Simulation summary

Q: What does HSE06 give for the (010) surface plane of Al3PAsSb (Imm2) (slab thickness = 6.2 Å)?
A: The E_vac − E_VBM is 5.35 eV.

Q: What does r2SCAN+rVV10 give for an isolated sheet of 2H-WSSe (P63mc) (1-layer-thick film) (remark: doubtful)?
A: The E_vac − E_VBM is 5.27 eV.

Q: What does HSE06@PBE give for an isolated sheet of Sb2AsClBr2 (Pmn21) (1-layer-thick film) (remark: doubtful: the cell's symmetry or starting geometry may have kept it from a lower structure)?
A: The E_vac − E_VBM is 4.95 eV.

Task: estimate the PBE result for the (11-20) surface plane of Li2TaSbO6 (R-3) (slab thickness = 10.4 Å).
Answer: E_vac − E_VBM 7.10 eV

Task: estimate the PBE+D3 result for the (11-20) surface plane of LiCuCl2 (P3m1) (slab thickness = 7.8 Å).
Answer: E_vac − E_VBM 5.32 eV

Task: estimate the PBEsol result for the (001) surface plane of Ba2SnO4 (barium orthostannate) (I4/mmm) (slab thickness = 13.4 Å).
Answer: E_vac − E_VBM 3.74 eV

Q: What does PBE give for a sheet of Al2InGaSe4 (remark: doubtful)?
A: The E_vac − E_VBM is 5.91 eV.

Task: estimate the revTPSS result for the (0001) surface plane of α-quartz germanium oxide (P3121) (slab thickness = 5.7 Å).
Answer: E_vac − E_VBM 8.20 eV